Calculated properties

Formula  Space group  Case  Functional  Remark  Result  experiment
GeSb2Se2Te2  R3m  atomically thin sheet, 1 monolayer  rVV10  doubtful  electron affinity 4.19 eV  -
potassium hexafluorobromate(V)  R-3  (11-20) slab, film 7.6 angstroms in thickness  PBEsol  -  electron affinity 4.73 eV  -
KMgSb  P4/nmm  (100) surface, 4.8 Å film  PET-OMat-S (machine-learned potential)  -  surface energy 0.34 J/m2  -
BiSbBr6  R3  sheet, 3 layers  PET-OMAD-S+D3(BJ) (machine-learned potential)  -  cleavage energy 0.30 J/m2  -
ordered FeGe0.5Si0.5  P2_1  -  PBE  -  density of states within about 0.2 eV of the Fermi level 0.840 states/eV per atom; spin polarisation near the Fermi level -66.89 %; largest spin moment on one atom 1.100 μB  -
HfPtS2Se2  Pm  atomically thin sheet, 1 monolayer  optB88-vdW  doubtful  ionization energy 5.94 eV  -
GeBiSbTe4  R3m  sheet, 2 layers  rev-vdW-DF2  doubtful  ionization energy 4.93 eV  -
W3SeS5  -  atomically thin sheet  Stillinger-Weber (force field)  doubtful: the cell and its end members may not have kept one structure  energy of mixing from WS2 and WSe2 as such sheets 4.853 meV/atom  -
Ta2NbSi6  C222  (001) surface, 13.2 Å film  PBEsol  -  density of states within about 0.2 eV of the Fermi level 0.672 states/eV per atom  -
VNbO4  Cmmm  -  PBE  -  volume 11.2 Å³/atom  -
zinc-blende gallium(III) phosphide(110)  F-43m  film 3.9 angstroms in thickness  PBE+D3(BJ)  doubtful: it includes the strain energy of another functional's geometry  surface energy 0.88 J/m2  surface energy = 1.9 J/m² (zinc-blende, (110) face)
titania(B)  -  (100) slab, film 17.6 angstroms in thickness  PBE  -  mean distance to the nearest neighbour 1.854 Å; distance between the film's outermost nuclei 16.03 Å; shortest distance between two atoms 1.732 Å  -
ordered Sn0.25Si0.75C(11-20)  P3m1  film 8.0 angstroms in thickness  PBEsol  -  mean distance to the nearest neighbour 1.871 Å; distance between the film's outermost nuclei 7.297 Å; shortest distance between two atoms 1.752 Å  -
fcc elemental silver(111)  -  film 16.8 angstroms in thickness  LDA  -  work function 4.90 eV  work function = 4.6 eV (single crystal, (111) face, UPS secondary electron cutoff)
ordered Hf0.5Zr0.5O2(010)  Pmmn  film 3.6 angstroms in thickness  PBE  -  ionization energy 6.21 eV  -
ordered InP0.6Sb0.4(11-20)  R3m  film 4.3 angstroms in thickness  r2SCAN  -  mean distance to the nearest neighbour 2.582 Å; distance between the film's outermost nuclei 3.271 Å; shortest distance between two atoms 2.484 Å  -
MgZnO2  Cm  neutral Mg vacancy (site 1 of 2), 36-atom cell, from the pure elements  PET-OMat-S (machine-learned potential)  -  defect formation energy 7.85 eV  -
zinc-blende gallium(III) nitride(110)  F-43m  film 6.4 angstroms in thickness  r2SCAN  -  electron affinity 4.17 eV  GaN (P63mc): electron affinity = 4 eV
TaMoS3Se  P3m1  neutral point defect S_Ta, supercell size: 24 atoms  PBE  -  density of states within about 0.4 eV of the Fermi level 0.153 states/eV per atom  -
In2AlPAs2  Cm  (010) surface, 8.4 Å film  RPBE+D3  doubtful: it includes the strain energy of another functional's geometry  surface energy 0.69 J/m2  -
Ni2CuTe4  Fd-3m  -  LAK  doubtful: it includes the strain energy of another functional's geometry  energy of formation -0.11 eV/atom  -
ordered Rb0.5K0.5LaTe2(010)  C2/m  film 4.7 angstroms in thickness  PBE  -  ionization energy 4.94 eV  -
ScB2N3(110)  C2/m  film 7.6 angstroms in thickness  r2SCAN  -  electron affinity 2.58 eV  -
Si8C7Ge  Pm  As substituting for C (site 5 of 7), 7.14% As  PBEsol  -  lattice constant a 5.519 Å; lattice constant b 3.161 Å; lattice constant c 11.01 Å; mean distance from the doped site to its 4 nearest neighbours 2.328 Å; change in volume per atom 3.720 %  -
HfVO4(001)  P2_1  film 14.9 angstroms in thickness  HSE06  -  largest spin moment on one atom 0.844 μB  -
Ti2MoAl(110)  Fm-3m  film 8.9 angstroms in thickness  PBEsol  -  work function 4.46 eV  -
NbAsP(100)  C2/m  film 4.0 angstroms in thickness  PBEsol  -  work function 4.14 eV  -
orthorhombic zinc germanium dinitride(100)  -  film 5.5 angstroms in thickness  PBE+D3  doubtful: it includes the strain energy of another functional's geometry  surface energy 1.90 J/m2  -
Sr2MgH6(10-10)  P-3m1  film 4.7 angstroms in thickness  PBEsol  -  computed band gap 1.17 eV  -
antimony(III) bromide  C2/m  atomically thin sheet, 4L  HSE06  -  computed band gap 2.93 eV  -
MgY2Ge2  P4/mbm  -  AM05+SOC  -  density of states within about 0.4 eV of the Fermi level 0.319 states/eV per atom  -
ordered Si0.75Ge0.25  P-4m2  -  PBE  -  shear modulus (Hill average) 59.95 GPa; Young's modulus (Hill average) 144.5 GPa; energy of mixing from Si and Ge in the Fd-3m structure 23.77 meV/atom; Poisson's ratio (Hill average) 0.205; longitudinal speed of sound in a polycrystal 7.252 km/s; transverse speed of sound in a polycrystal 4.418 km/s  -